formula & case & method & B Bader charge q (ground state) [e] & Bader charge difference Δq of B (defective minus pristine crystal) [e] \\
\hline
c-BN & vacancy–Si complex ($\mathrm{V_{N}}$–$\mathrm{Si_{B}}$), charge -2, atom: B with 3 N at 1.57 to 1.62 Å and 1 Si at 1.94 Å, 1.9 Å from the defect & r²SCAN & 0.90 & -1.29 \\